Calculated properties

Crystal; Symmetry; Case; Functional; Volume per atom [Å³ per atom]
monoclinic AgNCO; Pm, #6; 100% unlike-species pairs, Pm ordering; rVV10; 14.9
Ti2TaAlIr4Ru8; Fmm2; -; r2SCAN; 14.2